First-principles data

Crystal, Space group, System, Method, Result, lab value
Fe5Si(11-20) surface, #164, -, r2SCAN, work function φ 4.76 eV, -
AgAl5S8, #216, -, r2SCAN, density 3.20 g/cm³; E_hull (compound itself excluded from the hull) 27 meV per atom; cohesive energy (E_coh) 4.30 eV atom⁻¹, "Ag0.5Al2.5S4 (alloy, spinel, Fd-3m): density = 3.26 g/cm³ (X-ray density)"
MnFe2B4, #71, -, r2SCAN, formation energy per atom -0.27 eV atom⁻¹, -
Hf4Al4C7, #164, -, r2SCAN, net spin moment 0.00 μB per atom, -
Li3TbTe3, #148, -, r2SCAN+rVV10, formation energy per atom -1.35 eV atom⁻¹, -
Hf2TcZn, Fm-3m, -, r2SCAN, density 12.32 g/cm³; E_hull (compound itself excluded from the hull) 78 meV per atom; cohesive energy (E_coh) 5.53 eV atom⁻¹; DOS(E_F) 0.46 per eV per atom, -
VW3, Fm-3m, (221) surface, r2SCAN, work function φ 4.27 eV, -
Ba4BeSi2N6, #70, ISPIN = 1, r2SCAN+rVV10, atomic volume 16.6 A^3/atom, -
KV5Te8, #12, -, r2SCAN+rVV10, formation energy per atom -0.64 eV atom⁻¹, -
RuGe2, #12, -, r2SCAN, density 8.75 g/cm³; E_hull (compound itself excluded from the hull) 46 meV per atom; cohesive energy (E_coh) 4.90 eV atom⁻¹; DOS(E_F) 0.16 per eV per atom, -
Ba2ZnWO6 (barium zinc tungstate), #225, -, G0W0 with the Bethe-Salpeter equation (from r2SCAN), calculated optical energy gap from BSE on top of G0W0 3.91 eV; G0W0-BSE energy of the first direct exciton 3.97 eV; calculated exciton binding energy included in the optical gap 0.90 eV, -
KCl5(121) surface, #2, -, r2SCAN+rVV10, specific surface energy 0.15 J m⁻², -
β-La2WO6, -, -, "G0W0 from r2SCAN, before the exciton", one-shot GW bandgap before subtracting the exciton binding energy 5.17 eV, -
V3Se2, #139, -, "PBEsol+DMFT at 600 K with a fixed double counting, paramagnetic", calculated paramagnetic-phase band gap from dynamical mean-field theory 0.0 eV; m*/m_band (DMFT) 1.37; Sommerfeld constant per formula unit calculated within DMFT 10.9 mJ/(mol K²); equal-time local moment from DMFT 1.934 Bohr magnetons; long-time local moment from DMFT 0.32 Bohr magnetons, -
Mg3HgS4, #215, -, HSE06, calculated direct gap E_g^dir 2.99 eV; calculated E_g^SOC 2.95 eV, -
Na5IO6, C2/m, -, HSE06, calculated direct gap E_g^dir 4.17 eV, -